Calculated properties

formula & symmetry & method & volume [Å^3/atom] \\
\hline
Cd$_2$MgS$_3$ & No. 44 & PBE & 24.9 \\